Simulation summary

Within HISS, V_C near the SiO2/4H-SiC(11-20) interface (at a depth of 5.3 Å in the 4H-SiC from interface 1, site bound to 4 Si) (remark: one site in one model; the same calculation in HSE06 missed its lab check) is found to have a transition level above valence band of 4H-SiC (+2/+1) of 1.88 eV, a transition level above valence band of 4H-SiC (+1/0) of 1.96 eV and a transition level above valence band of 4H-SiC (0/-2) of 3.17 eV.